crystal & space group & case & method & mean atomic volume [A^3/atom] \\
\hline
NbMo$_5$ & Cmmm & - & r2SCAN+SOC & 16.0 \\
BaPdSnSi2 & I4mm & - & OFR2 & 22.0 \\
Ga$_2$AlInAs$_3$Sb & Cm & - & HSE06 & 25.7 \\
InGaSe$_2$ & C2/c & - & r2SCAN & 27.2 \\
Lu$_2$O$_2$Te & P-3m1 & - & r2SCAN+D4 & 17.7 \\
Ge5Si3 & R3m & -1.2% uniaxial strain along [11-20] & HSE06 & 21.6 \\
Li$_2$LaAlO$_4$ & I-42m & - & GAM & 11.8 \\
Cu$_2$CdGeTeSSe$_2$ & Cm & - & PET-MAD-S 1.6 (machine-learned potential) & 23.5 \\